- Zr<sub>3</sub>NbO in Pm-3m: r2SCAN E<sub>form</sub> -1.12 eV/atom
- Ta15VW16O87Se in R3m: r2SCAN+rVV10 E<sub>form</sub> -2.60 eV/atom
- Na<sub>23</sub>Nb<sub>8</sub>O<sub>32</sub> in Cm: r2SCAN E<sub>form</sub> -2.41 eV/atom
- CoGaAl<sub>2</sub>O<sub>6</sub> in R3: r2SCAN E<sub>form</sub> -2.48 eV/atom
- zinc metaarsenite in P4<sub>2</sub>/mbc: r2SCAN E<sub>form</sub> -1.38 eV/atom
- ordered Ni<sub>3</sub>Ge<sub>0.5</sub>Si<sub>0.5</sub> in P4/mmm: r2SCAN E<sub>form</sub> -0.34 eV/atom
- In(SeH)Se in Cc: r2SCAN E<sub>form</sub> -0.42 eV/atom
- LiY<sub>2</sub>Br<sub>3</sub> in I4/mmm: r2SCAN E<sub>form</sub> -1.47 eV/atom
- CaAlSiBO<sub>6</sub> in C2: r2SCAN E<sub>form</sub> -3.09 eV/atom
- Li<sub>4</sub>CoFe<sub>3</sub>O<sub>8</sub> in Pmma: r2SCAN+U E<sub>form</sub> -1.82 eV/atom
- Pr3Pt3Sb4 in I-43d: r2SCAN E<sub>form</sub> -1.14 eV/atom
- Nb2PdS6 in C2/m: r2SCAN+rVV10 E<sub>form</sub> -0.96 eV/atom